{"compound": "the (011) twin boundary in monoclinic ZrO2", "method": "r2SCAN meta-GGA", "remark": "not checked against measurements; may depend on the cell's size", "reversible work of separation into plain, relaxed crystal faces [J/m^2]": 2.56}
{"compound": "the reactant complex of the gas-phase abstraction Co(tmeda)Cl2 + SiH3 → Co(tmeda)Cl + SiH3Cl", "system": "triplet; tmeda: tetramethylethylenediamine", "method": "PW6B95-D3(BJ)//ωB97X-D3(BJ)", "remark": "not checked against measurements; spin-contaminated", "298 K enthalpy referenced to the isolated reactants [kJ/mol]": -95.0}
{"compound": "unsupported 12-cation-layer HfO2 (112) slab cleaved from the tetragonal P42/nmc phase", "system": "indexed on a 3.6 × 3.6 × 5.2 Å cell, bare, held to its symmetry", "method": "LDA on r2SCAN+rVV10 geometries", "remark": "not checked against measurements; keeps its phase only while its symmetry is held", "surface energy per unit area (mean of both faces) [J/m^2]": 1.92, "E − E(bulk monoclinic P21/c) [meV per cation]": 477.1, "absolute difference in E_vac between the top and bottom surfaces [eV]": 0.00}
{"compound": "Ta2N", "space_group": "P-3m1, trigonal", "system": "randomly distributed substitutional Cl on N sites, 12.1 per 100 lattice sites, or 36% of the N sites", "method": "GGA-PBEsol", "remark": "the lattice partly rebuilt itself on relaxing; a cell changed shape, which a film might not allow; not fully relaxed", "DOS at EF [states/(eV atom)]": 0.51}
{"compound": "vacancy-compensated antipolar Pbca-ZrO2 (6.25 cation% Al, 3.12 cation% Ce, 1.56% of O sites vacant)", "system": "stress-free, one quasi-random Zr29Al2CeO63 cell", "method": "r2SCAN+rVV10", "ECN of O": 3.3, "average bond length of O [Å]": 2.129}
{"compound": "gas-phase reaction FeF3 → FeF2 + F", "method": "PBE0-D3(BJ)", "d(Fe-F) to the leaving ligand in the reactant [Å]": 1.749, "Wiberg-Mayer bond order to the leaving group (total)": 0.61, "relaxed force constant of the bond that breaks [N/m]": 435, "Bader charge of the leaving ligand in the reactant [e]": -0.66, "bond snapping energy (electronic, unrelaxed fragments) [kJ/mol]": 408}
{"compound": "amorphous indium gallium zinc oxide with an atomic ratio of In:Ga:Zn = 1:1:2", "system": "In atom (bonded to 6 O at 2.06 to 2.60 Å), defect-free, quenched sample 2", "method": "LAK on r2SCAN geometries", "remark": "such values missed their lab check, which had only other elements; a learned potential made the glass", "C_Q(¹¹⁵In) [MHz]": -288}
{"compound": "amorphous indium gallium zinc oxide with an atomic ratio of In:Ga:Zn = 5:1:3", "system": "O atom (bonded to 2 Ga and 1 Zn; 3.89 Å from the defect) at interstitial H (charge -1; as H on metal; nearest metals In at 2.0 Å, In at 2.1 Å, In at 2.3 Å, Zn at 2.8 Å and Ga at 3.4 Å)", "method": "HSE06 on r2SCAN geometries", "remark": "such values missed their lab check; a learned potential made the glass; usually not the lowest form at this charge", "electric quadrupole coupling constant C_Q of the O-17 nucleus [MHz]": 4.28}
{"compound": "L21 YPd2In", "system": "r2SCAN structure", "method": "PBEsol + Boltzmann transport with a constant mean free path", "remark": "the same calculation in r2SCAN missed its lab check; the lattice has imaginary phonons at 295 K in one or more functionals; the mean Hall coefficient's sign depends on the scattering that is assumed", "weak-field ordinary Hall coefficient at 295 K [×10⁻¹⁰ m³/C]": 0.948}
{"compound": "reaction TiHCl(g) + e⁻ → TiH⁺(g) + Cl(g) + 2e⁻", "method": "PBE0-D3(BJ)//ωB97X-D3(BJ)", "remark": "not checked against measurements", "thermodynamic threshold (T = 0 K) [eV]": 11.49}
{"compound": "dissociative (e,2e) ionization of gas-phase Hf(CF3)Cl3 to CF3⁺ and neutral HfCl3", "method": "B2GP-PLYP-D3(BJ)//ωB97X-D3(BJ)", "remark": "not checked against measurements", "thermodynamic threshold (T = 0 K) [eV]": 12.21}
{"compound": "Ti2GaN", "space_group": "P63/mmc", "system": "r2SCAN structure", "method": "r2SCAN with spin–orbit coupling + Boltzmann transport with a constant mean free path", "remark": "not checked against measurements", "Δρ⊥/ρ0 (orbital, averaged over three axes, Bλ = 100 T·nm) [%]": 2.3, "Δρ⊥/ρ0 (orbital, averaged over three axes, Bλ = 1000 T·nm) [%]": 50, "longitudinal Lorentz-force magnetoresistance Δρ/ρ0 (three-axis mean, B × mean free path = 100 T nm) [%]": 0.45, "longitudinal Lorentz-force magnetoresistance Δρ/ρ0 (three-axis mean, B × mean free path = 1000 T nm) [%]": 8.3}
{"compound": "gas-phase reaction GeH3(NCO) → GeH3 + NCO", "method": "a collision-limit estimate on ωB97M-V//PBE0-D3(BJ)", "remark": "not checked against measurements", "common logarithm of an upper bound on the high-pressure-limit rate constant in s⁻¹ at 200 °C": -26.8, "common logarithm of an upper bound on the high-pressure-limit rate constant in s⁻¹ at 300 °C": -19.0, "common logarithm of an upper bound on the high-pressure-limit rate constant in s⁻¹ at 400 °C": -13.6}
{"compound": "SrTiO3 (perovskite, 8 f.u. cell, 1 Y in place of Sr, 1 Al in place of Ti)", "system": "one quasi-random cell, stress-free, space group P1, pseudocubic axes a ≤ b ≤ c, single domain at 0 K and fixed strain", "method": "GGA-PBEsol", "remark": "the same calculation in r2SCAN+rVV10 missed its lab check; the cell is polar, so this may be a frozen ferroelectric's response; omits the quantum motion that keeps real SrTiO3 non-polar", "average total (electronic + ionic) dielectric constant": 126, "zero-frequency relative permittivity along a": 185, "static dielectric constant along b": 107, "static dielectric tensor component εcc": 86.2}
{"compound": "reaction Ir(CH2CHCH2)3(g) + 21/2 O2(g) → Ir(s) + 9 CO2(g) + 9/2 H2(g) + 3 H2O(g)", "method": "RPBE//rev-vdW-DF2", "remark": "this method missed its lab check, putting depositions too far uphill", "electronic energy change of the reaction, ΔE [eV]": -43.16, "ΔrG at 200 °C, pi = 1 bar for every gas [eV]": -46.37, "ΔrG at 300 °C, pi = 1 bar for every gas [eV]": -46.94, "ΔrG at 400 °C, pi = 1 bar for every gas [eV]": -47.52}
{"compound": "gaseous AlH2(hmds)", "system": "name: (bis(trimethylsilyl)amido)dihydridoaluminium", "method": "B2GP-PLYP-D3(BJ)//ωB97X-D3(BJ)", "first vertical ionization energy [eV]": 8.91}
{"compound": "α-quartz SiO2", "space_group": "P3_221, trigonal", "system": "Au interstitial defect (Au_i), net spin 1 μB at charge 0 and 0 μB at charge -1, in a metastable form at charge 0", "method": "HISS", "remark": "one charge is never the lowest (negative U); this method missed its lab check", "trap level Et − Ev (0/−) [eV]": 3.92, "trap depth Ec − Et (0/−) [eV]": 5.06}
{"compound": "gaseous InMe(NHtBu)⁻", "system": "singlet, anion of: (tert-butylamido)(methyl)indium", "method": "ωB97X-D3(BJ)", "Hirshfeld charge of the indium atom [e]": -0.10, "Hirshfeld fragment charge of the CH3 ligand [e]": -0.42, "Hirshfeld charge on the tert-butylamido ligand [e]": -0.49}
{"compound": "N-decorated Σ3(111)/[1-10] coherent twin GB in fcc-Cu", "system": "1.51 solute atoms per nm²", "method": "r2SCAN meta-GGA", "remark": "this method missed its lab check", "E_seg at the most stable site (reference: most stable site in bulk Cu, negative = bound) [eV]": -0.09}
{"compound": "free-standing (011) slab of monoclinic (P21/c) Hf0.5Zr0.5O2 with 8 cation layers", "system": "Hf and Zr in alternate planes, with 3 × (O replaced by 2 F) on each face per 38 Å² cell", "method": "r2SCAN+rVV10", "remark": "not checked against measurements", "average bond length d_avg of O coordinated to 3 metal atoms at the surface with lower E_vac [Å]": 2.08, "average Bader charge of O bonded to 3 cations at the surface with the lower vacuum level [e]": -1.28}
{"compound": "B2 NiAl", "system": "substitutional Ga impurity at the Ni site (Ga_Ni)", "method": "r2SCAN meta-GGA", "remark": "not checked against measurements", "defect relaxation volume [Å³]": 6.5, "rate of change of formation energy with (001) in-plane biaxial tensile strain [meV/%]": -51, "strain derivative of the defect formation energy under uniaxial tension along [100] [meV/%]": -16}
{"compound": "clean Si(001)-2×1, with its top layer of Ge", "system": "reaction GeH4(g) → GeH3* + H* (dissociative adsorption) at the two atoms of one dimer (bare Ge and bare Ge), 2.36 nm² cell", "method": "transition-state theory on rev-vdW-DF2//r2SCAN+rVV10", "remark": "r2SCAN+rVV10 missed its lab check on barriers", "log k (base 10, s⁻¹) referenced to the adsorbed state, T = 800 °C": 9.0}
{"compound": "clean (111) surface of palladium", "system": "etch step CF4(g) → CF3 (on 1 Pd) + F (on 3 Pd) (CF4 breaking its C-F bond), 1.05 nm² cell", "method": "r2SCAN+rVV10", "remark": "not checked against measurements; r2SCAN+rVV10's magnetism here may be an artefact", "reactant adsorption energy before reaction (negative means binding) [eV]": -0.27, "reaction energy referenced to the separated reactants [eV]": 0.02}
{"compound": "aqueous-phase Si–C scission by HF2⁻ in the Si(OH)3-CH2SiH3 cluster model of SiC or SiCO", "system": "6 further explicit waters, etchant at 1 mol/L, associative path", "method": "ωB97M-V/C-PCM//B3LYP-D4", "remark": "this method missed its lab check", "Δ‡G at 25 °C (greatest increase from the reactants or any preceding local minimum) [kJ/mol]": 146.5, "log₁₀(k_TST/s⁻¹) per bond (25 °C, [etchant] = 1 M)": -12.9}
{"compound": "amorphous InGaZnO4 with 6.9 OH per nm²", "system": "etch step *Ga + *OH + HBr(g) → *Ga-Br + H2O(g) (HBr turning OH into H2O, with its Br going to Ga), 1.16 nm² cell", "method": "ωB97M-V//r2SCAN+rVV10", "remark": "not checked against measurements; one patch of a glass that a learned potential made; the surface is metastable, as it has a lower form", "reactant adsorption energy before reaction (negative means binding) [eV]": -0.35, "energy of the separated products relative to the separated reactants [eV]": -0.93, "reaction energy before product desorption, relative to the separated reactants [eV]": -1.58, "desorption energy (E_des) of the gas-phase product [eV]": 0.65}
{"compound": "CH2 on CH3-covered, Al-terminated RuAl(100) (CH3 coverage 5.6 nm⁻²)", "system": "1.07 nm² cell", "method": "rev-vdW-DF2", "remark": "this method missed its lab check on clean surfaces", "E_f (vs. CH4(g), H2(g)) [eV]": 1.43, "ΔE_ads relative to the clean surface (positive = weaker adsorption) [eV]": 0.35}
{"compound": "adsorbate-free Ru(0001)", "system": "surface Ru atom (bonded to H and 9 Ru, and to C of the adsorbate; level with the adsorbate-free surface's top heavy atom; one of 3 alike) beside reacted RuCp2 (split into C10H9Ru (on Ru) and H (on Ru)), coverage 0.99 per nm²", "method": "r2SCAN on r2SCAN+rVV10 geometries", "remark": "other products may be lower", "ground-state q_Bader(Ru) [e]": 0.03, "Ru Bader charge (core-hole state, incl. hole charge) [e]": -0.25}
{"compound": "CCHCHCHO adsorbed on the Mo (321) facet", "method": "rev-vdW-DF2", "remark": "this method missed its lab check", "ΔE_form with CH4, H2O and H2 gases as the energy reference [eV]": 2.26}
{"compound": "the gas-phase dissociative ionization e⁻ + Mo(C6H6)(CO)3 → Mo(C6H6)(CO)2 + CO⁺ + 2 e⁻", "method": "r2SCAN-D4//ωB97X-D3(BJ)", "remark": "not checked against measurements", "thermodynamic threshold (T = 0 K) [eV]": 16.30}
{"compound": "a-Al2O3 slab with 7.2 surface OH per nm²", "system": "H2O adsorbed on a full inhibitor layer of ethanol (bound by EtOH + OH* → C2H5O* + H2O; 5.4 per nm²), 1.11 nm² cell, gas at 10 Pa", "method": "transition-state theory on ωB97M-V//r2SCAN+rVV10", "remark": "r2SCAN+rVV10 missed its lab check on layers' densities and losses; one patch of a glass that a learned potential made; the reference surface relaxed to a lower form; the slab has a lower form", "base-10 logarithm of the equilibrium fractional coverage of the intact adsorbate at 250 °C, without reactions": -4.3}
{"compound": "gas-phase dissociative ionization e⁻ + Zr(NMe2)2(OH) → Zr(NMe2)(OH) + NMe2⁺ + 2 e⁻", "method": "ωB97M-V//ωB97X-D3(BJ)", "remark": "not checked against measurements; a ground state's spin is unsure; spin-contaminated; the ion is taken intact, though it has a lower isomer", "thermodynamic threshold (T = 0 K) [eV]": 12.73}
{"compound": "[Sn(OH)4(H2O)2](aq) + H3PO4(aq) = [Sn(H2PO4)(OH)3(H2O)2](aq) + H2O", "system": "ligand, in any protonation state: phosphate", "method": "ωB97M-V/SMD//B3LYP-D4 with 12 explicit outer waters", "remark": "not checked against measurements, and ωB97M-V/SMD's mean absolute error on binding constants is 1.8 log units", "base-10 logarithm of the equilibrium constant at 25 °C": 3.8, "ΔrG° at 25 °C [kJ/mol]": -21.6}